Calculated properties

ordered PbS$_{0.8}$Te$_{0.2}$ (R$\bar{3}$m, rhombohedral) was studied in LDA, where its formation energy equals -0.57 eV per atom. Within r2SCAN, Co$_{2}$AgAl (P3m1, trigonal) is found to have a formation energy of 0.10 eV per atom.